DFT results

PBE gives YGa2N3 (space group P-3m1, trigonal) an elastic stiffness constant C13 of 81.10 GPa, an elastic stiffness constant C33 of 366.4 GPa, an elastic stiffness constant C44 of 73.96 GPa, a Poisson's ratio (Voigt–Reuss–Hill average) of 0.317, a longitudinal sound speed in the polycrystalline material of 6.461 km/s and a transverse sound velocity vt of the polycrystalline aggregate of 3.346 km/s. PBE predicts that SrCa2F6 (space group P-3m1) has an elastic stiffness constant C13 of 49.73 GPa, an elastic stiffness constant C33 of 120.6 GPa, an elastic stiffness constant C44 of 42.66 GPa, a Poisson's ratio (Voigt–Reuss–Hill average) of 0.284, a longitudinal sound speed in the polycrystalline material of 5.874 km/s and a transverse sound velocity vt of the polycrystalline aggregate of 3.224 km/s. PBEsol predicts that AuAl (space group R-3m, rhombohedral) has an elastic stiffness constant C13 of 120.9 GPa, an elastic stiffness constant C33 of 242.9 GPa, an elastic stiffness constant C44 of 53.94 GPa and a Poisson's ratio (Voigt–Reuss–Hill average) of 0.413. PBEsol+D3(BJ) predicts that CuAlSSe (space group R3m) has an elastic stiffness constant C13 of 37.51 GPa, an elastic stiffness constant C33 of 116.3 GPa and an elastic stiffness constant C44 of 17.41 GPa. PBEsol predicts that TaNbC2 (space group P-6m2, hexagonal) has an elastic stiffness constant C13 of 186.4 GPa, an elastic stiffness constant C33 of 616.3 GPa, an elastic stiffness constant C44 of 99.48 GPa, a Poisson's ratio (Voigt–Reuss–Hill average) of 0.296, a longitudinal sound speed in the polycrystalline material of 6.867 km/s and a transverse sound velocity vt of the polycrystalline aggregate of 3.693 km/s. PBE predicts that diindium pentatelluride (space group I4/m, tetragonal) has an elastic stiffness constant C13 of 5.66 GPa, an elastic stiffness constant C33 of 43.41 GPa, an elastic stiffness constant C44 of 8.03 GPa, a Poisson's ratio (Voigt–Reuss–Hill average) of 0.151, a longitudinal sound speed in the polycrystalline material of 2.155 km/s and a transverse sound velocity vt of the polycrystalline aggregate of 1.382 km/s. PBE gives AgCuCl2 (space group R3m, rhombohedral) an elastic stiffness constant C13 of 35.39 GPa, an elastic stiffness constant C33 of 71.48 GPa and an elastic stiffness constant C44 of 3.76 GPa. PBE+D3(BJ) gives ZrS2 (space group P-3m1) (at 3 GPa) an elastic stiffness constant C13 of 23.65 GPa, an elastic stiffness constant C33 of 91.79 GPa, an elastic stiffness constant C44 of 23.85 GPa and a Poisson's ratio (Voigt–Reuss–Hill average) of 0.237. PBE+D3(BJ) gives InGa3S4 (space group P3m1, trigonal) an elastic stiffness constant C13 of 11.98 GPa, an elastic stiffness constant C33 of 37.18 GPa, an elastic stiffness constant C44 of 10.71 GPa and a Poisson's ratio (Voigt–Reuss–Hill average) of 0.249. PBE predicts that MgCd2ZnSe4 (space group I-4, tetragonal) has an elastic stiffness constant C13 of 40.68 GPa, an elastic stiffness constant C33 of 61.90 GPa, an elastic stiffness constant C44 of 24.61 GPa, a Poisson's ratio (Voigt–Reuss–Hill average) of 0.336, a longitudinal sound speed in the polycrystalline material of 3.863 km/s and a transverse sound velocity vt of the polycrystalline aggregate of 1.921 km/s. PBE gives VTaC2 (space group P4/mmm, tetragonal) an elastic stiffness constant C13 of 118.0 GPa, an elastic stiffness constant C33 of 685.9 GPa, an elastic stiffness constant C44 of 179.8 GPa, a Poisson's ratio (Voigt–Reuss–Hill average) of 0.218, a longitudinal sound speed in the polycrystalline material of 7.580 km/s and a transverse sound velocity vt of the polycrystalline aggregate of 4.552 km/s. rev-vdW-DF2 gives HfNbCN (space group P4/mmm, tetragonal) an elastic stiffness constant C13 of 120.8 GPa, an elastic stiffness constant C33 of 576.4 GPa, an elastic stiffness constant C44 of 145.7 GPa, a Poisson's ratio (Voigt–Reuss–Hill average) of 0.238, a longitudinal sound speed in the polycrystalline material of 7.038 km/s and a transverse sound velocity vt of the polycrystalline aggregate of 4.128 km/s. PBE+D3(BJ) predicts that Al4TeSeS2 (space group P3m1, trigonal) has an elastic stiffness constant C13 of 9.58 GPa, an elastic stiffness constant C33 of 35.38 GPa and an elastic stiffness constant C44 of 9.48 GPa. r2SCAN predicts that hcp Hf (space group P63/mmc) has an elastic stiffness constant C13 of 67.55 GPa, an elastic stiffness constant C33 of 208.7 GPa, an elastic stiffness constant C44 of 64.23 GPa, a Poisson's ratio (Voigt–Reuss–Hill average) of 0.262, a longitudinal sound speed in the polycrystalline material of 3.861 km/s and a transverse sound velocity vt of the polycrystalline aggregate of 2.192 km/s. In experiments on it, the C13 is 66 GPa, the C33 is 196.9 GPa (α, hcp, single crystal, 298 K, adiabatic), the C44 is 57.9 GPa (hcp, single crystal, 173 K, contains 4.1 mass% Zr), the Poisson's ratio is 0.26 (hcp, 298 K), the longitudinal speed of sound is 3671 m/s and the transverse speed of sound is 2000 m/s (hcp). r2SCAN predicts that chalcopyrite zinc tin diphosphide (space group I-42d, tetragonal) has an elastic stiffness constant C13 of 54.09 GPa, an elastic stiffness constant C33 of 114.4 GPa, an elastic stiffness constant C44 of 57.15 GPa, a Poisson's ratio (Voigt–Reuss–Hill average) of 0.252, a longitudinal sound speed in the polycrystalline material of 5.401 km/s and a transverse sound velocity vt of the polycrystalline aggregate of 3.108 km/s. LDA predicts that B2CTe (space group P3m1, trigonal) has an elastic stiffness constant C13 of 57.88 GPa, an elastic stiffness constant C33 of 54.79 GPa, an elastic stiffness constant C44 of 15.10 GPa and a Poisson's ratio (Voigt–Reuss–Hill average) of 0.259.